DFT results

monoclinic O₂Zr in P2₁/c, monoclinic, interstitial O, charge -1, spin 1/2, about C1 symmetry, nucleus: Zr with 8 O at 2.08 to 2.33 Å, 2.11 Å from the atom with the most spin
functional: r2SCAN on HSE06 geometries
remark: this charge is never the stable one
⁹¹Zr nuclear quadrupole coupling constant (NQCC): 24.8 MHz
Voronoi spin population of the atom: -0.017 electrons

polar orthorhombic Hf₀.₅Zr₀.₅O₂ (space group 29) with cation-site Ba at 3.12% and compensating O vacancies on 1.56% of the O sublattice, (001) film, +2% biaxial strain, one Zr₁₆Hf₁₅BaO₆₃ SQS
functional: r2SCAN+rVV10
volume per cation site: 34.81 Å^3
d_polar, anion average, referenced to fluorite sites: 0.263 Å
average in-plane normal stress, (σ1 + σ2)/2, tension positive: 7.7 GPa

gas-phase dissociation MoO2(OMe)2⁺ → MoO2(OMe) + OCH3⁺ (rearranged)
functional: ωB97M-V//ωB97X-D3(BJ)
remark: not checked against measurements
reaction energy for dissociation at 0 K: 1.02 eV

gaseous IrMe, name: methyliridium
functional: ωB97M-V without VV10//ωB97X-D3(BJ)
remark: not checked against measurements
mean static electronic polarizability volume α′: 8.91 Å^3

the reaction CNH* → NH* + C* on Si/Ti-terminated C54-TiSi2(131) (axes a < b < c)
functional: RPBE//rev-vdW-DF2
Ea from the adsorbed reactant: 1.30 eV

gas-phase reaction PEt3 + NH3 → PEt2(NH2) + C2H6
functional: r2SCAN-D4//PBE0-D3(BJ)
remark: not checked against measurements
ΔH_rxn at 298 K: -21.1 kJ mol⁻¹

gas-phase reaction AsMe3 + H2O → AsMe2(OH) + CH4
functional: ωB97M(2)//PBE0-D3(BJ)
remark: not checked against measurements; the barrier from the reactants' complex may be much higher
single-step enthalpy barrier at 298 K from separated reactants: 257.6 kJ mol⁻¹

beta-Si3N4 in P63/m, Al on Si's site next to interstitial H, in its lowest form at each charge
functional: HSE
remark: not checked against measurements
ΔEf (q = 0) at a hydrostatic volume change ΔV/V0 = -1.5%: 147 meV
ΔEf (q = 0) at a hydrostatic volume change ΔV/V0 = +1.5%: -147 meV
formation energy at -2% (001) biaxial strain relative to the unstrained crystal, q = 0: 270 meV
formation energy at +2% (001) biaxial strain relative to the unstrained crystal, q = 0: -307 meV
formation energy at -1% strain under [100] uniaxial stress relative to the unstrained crystal, charge state 0, energetically most favourable orientation: 18 meV
formation energy at +1% strain under [100] uniaxial stress relative to the unstrained crystal, charge state 0, energetically most favourable orientation: -57 meV

Si₂Ta in P6₂22, hexagonal, Mo diffusing by the vacancy mechanism, substituting for Ta, as a complex with a vacant Ta site
functional: optB86b-vdW on r2SCAN geometries
remark: the same calculation in r2SCAN missed its lab check; an upper bound; a lower path may be missing
activation energy of diffusion at a fixed vacancy concentration: 5.38 eV

0.5 ML O(3-fold hollow)/Mo(110)-(2×1), surface Mo atom (bonded to H, O and 10 Mo, and to S of the adsorbate; 1.1 Å below the adsorbate-free surface's top heavy atom) beside reacted EtSH (split into C2H5S (on Mo) and H (on Mo)), surface concentration Γ = 0.89 nm⁻²
functional: PBEsol ΔSCF on r2SCAN+rVV10 geometries
remark: its lab check passed, but had no case like this; other products may be lower
Mo 3d5/2 binding energy (referenced to the Fermi level, calibrated to one measured line): 228.09 eV
XPS chemical shift of Mo 3d5/2 from the substrate component: 0.19 eV

ZB AsIn, Hf-for-In substitution
functional: DD-RSH-CAM
dNN(Hf–As) at q = +1: 2.61 Å
distance of the Hf atom from the lattice site, charge +1: 0.09 Å

HfO₂ in the polar orthorhombic Pca2_1 structure doped with Sn at 6.25% of cation sites and containing uncompensated O vacancies at 1.56% of O sites, fully relaxed, one Hf₃₀Sn₂O₆₃ special quasirandom structure (SQS), single-domain, x_1 along the long axis and x_3 along P, with P referenced to fluorite
functional: GGA-PBEsol
remark: not checked against measurements
e33 piezoelectric coefficient: -1.31 C m⁻²
e31 piezoelectric coefficient: -1.80 C m⁻²
e32 piezoelectric coefficient: -1.54 C m⁻²
e15 piezoelectric coefficient: -0.28 C m⁻²
e24 piezoelectric coefficient: 0.63 C m⁻²

second intermediate along the pathway by which HCl breaks the Ge–O bond of GeCl(OH)₂-OGeH₃ (a cluster representing GeO₂) in water, 3 further explicit waters, etchant at 1 mol/L, its parts already together, associative path; at this point: adduct
functional: ωB97M-V/SMD//B3LYP-D4
bond order (Wiberg) of the Ge–O linkage to the departing fragment: 0.45
IAO net charge q(Ge) of the central atom: 1.45 e
IAO charge on the leaving O: -0.78 e

decomposition of adsorbed cyclo[CH₂CHCHCHCHCHCHCH] to adsorbed cyclo[CCH₂CHCHCHCHCHCH] and adsorbed H on Si-terminated PtSi(011) (cell axes b < a < c)
functional: optB88-vdW//rev-vdW-DF2
remark: the same calculation in rev-vdW-DF2 missed its lab check
Ea from the adsorbed reactant: 1.11 eV

gas-phase reaction GeMe3(O2CH) → GeMe3 + O2CH
functional: ωB97M(2)//PBE0-D3(BJ)
remark: not checked against measurements
bond-breaking enthalpy at 298 K: 449.0 kJ mol⁻¹

gaseous TaO2I, name: iododioxotantalum
functional: CCSD(T)//ωB97X-D3(BJ)
remark: not checked against measurements; probably a little low, as the bonds to iodine come out too short
vertical electron affinity: 2.57 eV
VDE of the anion: 2.88 eV

Al in Fm-3m, Ru on Al's site
functional: r²SCAN
remark: the same calculation in PBEsol missed its lab check
relaxation volume: -7.8 Å^3
rate of change of formation energy with (111) in-plane biaxial tensile strain: 53 meV/%
strain coefficient of the formation energy for uniaxial stress along [100], tension positive: 15 meV/%

O vacancy that has trapped two H in amorphous In–Ga–Zn oxide of composition In:Ga:Zn = 1:1:2, average over sites
functional: HSE06 + transition-state theory with r2SCAN prefactors
remark: a learned potential made the glass; not checked against measurements; in r2SCAN it would probably ionise first at some sites
lg(k/s⁻¹) for the lowest-barrier H jump from metal to metal at 100 °C in charge state 0: 1.3
lg(k/s⁻¹) for the lowest-barrier H jump from metal to metal at 250 °C in charge state 0: 4.7
lg(k/s⁻¹) for the lowest-barrier H jump from metal to metal at 400 °C in charge state 0: 6.6

CH₃CCH(ads) → CH₃CC(ads) + H(ads) on Al₃Sc(111) with mixed Al/Sc termination
functional: r2SCAN+rVV10//rev-vdW-DF2
remark: the same calculation in rev-vdW-DF2 missed its lab check
Ea from the adsorbed reactant: 1.46 eV
TS energy vs. gas-phase reactant: -0.91 eV

4H-SiC in P63mc, As on Si's site next to a vacancy of C, 4H polytype, charge 0, spin 1/2, on the hexagonal site of Si and the quasi-cubic site of C, about Cs symmetry, nucleus: Si with 3 C at 1.88 Å, with the most spin
functional: r2SCAN on HSE06 geometries
Voronoi spin population of the atom: 0.408 electrons

CrB-type GeSr, r²SCAN geometry, c < a < b setting
functional: r²SCAN
ballistic conductance per unit area across the (111) plane: 0.214 ×10¹⁵ S/m²

Ge-Ge bond cleavage by aqueous HF in the GeH(SiH₃)₂-GeH₃ cluster model of SiGe, direct reaction in 1 M etchant without forming an adduct, 3 extra explicit solvent waters
functional: LC-ωPBE-D3(BJ)/SMD//B3LYP-D4
remark: this method missed its lab check
G_rel of the reactant complex (RC) at 25 °C, with the infinitely separated reactants set to zero: 26.6 kJ mol⁻¹
Gibbs free energy of the transition state (Ge–F formation, Ge–Ge cleavage and 4 H transfers) relative to the separated reactants at 25 °C: 181.6 kJ mol⁻¹
Gibbs energy ΔG of the post-reactive complex relative to the reactants at infinite separation (25 °C): 44.7 kJ mol⁻¹

monoclinic (P21/c) Hf0.5Zr0.5O2 with Y on 12.5% of the cation sites and Nb on 12.5% of the cation sites, stress-free, one quasi-random Hf12Zr12Y4Nb4O64 cell
functional: GGA-PBEsol
remark: not checked against measurements
energy relative to the polar orthorhombic Pca2_1 phase: -38.7 meV per formula unit

gaseous SnMeCl2, name: dichloro(methyl)tin
functional: CCSD(T)//ωB97X-D3(BJ)
remark: not checked against measurements
IE_v: 8.72 eV
adiabatic IP: 7.78 eV
vertical electron affinity: 2.49 eV
adiabatic EA: 3.17 eV
VDE of the anion: 3.61 eV